DFT results

O vacancy in the near-interface region of amorphous SiO2 on a single MoS2 layer, 4.5 Å into the amorphous SiO2 from interface 1, total charge 0, reaction: Si-Si + a free H atom → Si• + H-Si, or a bridge of H
functional: HSE06+D3(BJ)
remark: one path at one site in one model; may include a change elsewhere in the stack; not checked against measurements
transition-state energy referenced to the bare neutral site and an isolated H atom: 0.04 eV
ΔE_FS vs. the neutral site and an isolated H atom: -0.72 eV